When Rb2PtC6N6 (space group P-31m) is calculated with SevenNet-l3i5+D3(BJ) (machine-learned potential), the formation energy is 0.0 eV/atom.
We ran MACE-MPA-0 (machine-learned potential) on Zr3Cu4Al2 (space group C2/m, no. 12) and found that its formation energy is -0.3 eV/atom.